DFT results

* TaAl3 (tantalum trialuminide) (I4/mmm), D0₂₂, [100] uniaxial compression, all other stress components zero: r²SCAN minimum Ta–Al distance at maximum stress among atoms that are neighbors in the unstrained crystal 2.65 Å, length of the longest original Ta–Al bond at the stress maximum 2.99 Å, shortest interatomic distance d(Al–Al) at the highest stress for pairs that were neighbours before straining 2.65 Å, longest Al–Al bond length at peak stress (bonds as defined in the unstrained crystal) 2.98 Å